CdBeSSe (space group #160) | DFT (PBE) | hole eff. mass (directional harmonic avg.) 0.388 m0
KLiTe (space group P4/nmm), at 4 GPa | vdW-DF-C09 (remark: doubtful) | hole eff. mass (directional harmonic avg.) 0.589 m0
Na3Li3Sb2 (space group #187) | BLYP+D3(BJ) | hole eff. mass (directional harmonic avg.) 0.413 m0
TiSiO4 (space group #216) | LDA+U (remark: doubtful) | hole eff. mass (directional harmonic avg.) 1.610 m0